Q: What does ωB97M-V/SMD//B3LYP-D4 give for the intermediate for In-N bond breaking in aqueous H3PO4 etching of InN (cluster model InF2(H2O)-NHIn(OH)2(H2O)) (3 further explicit waters, etchant at 1 mol/L, a path on which the metal first binds the new group; at this point: with the bond whole and a new group other than water on the metal)?
A: The In-N Wiberg bond order (bond to the leaving group) is 0.45, the intrinsic atomic orbital charge on the central In is 1.59 e and the intrinsic atomic orbital charge on the leaving N is -1.00 e.

Q: What does ωB97M-V/SMD//B3LYP-D4 give for the intermediate for In-N bond breaking in aqueous HCl etching of InN (cluster model InF2(H2O)-NHIn(OH)2(H2O)) (3 further explicit waters, etchant at 1 mol/L, its parts already together, a path on which the metal first binds the new group; at this point: with the bond whole and a new group other than water on the metal)?
A: The In-N Wiberg bond order (bond to the leaving group) is 0.43, the intrinsic atomic orbital charge on the central In is 1.47 e, the intrinsic atomic orbital charge on the leaving N is -1.01 e and the In-Cl Wiberg bond order (new bond) is 0.64.

Q: What does ωB97M-V/SMD//B3LYP-D4 give for the In(NH2)2(NH3)-NHIn(NH2)2(NH3) cluster model of InN at the second transition state of indium–nitrogen bond scission by HF2⁻ in aqueous medium (3 further explicit waters, etchant at 1 mol/L, a path on which the metal first binds the new group; at this point: In-N breaks)?
A: The In-N Wiberg bond order (bond to the leaving group) is 0.10, the intrinsic atomic orbital charge on the central In is 1.49 e and the intrinsic atomic orbital charge on the leaving N is -1.05 e.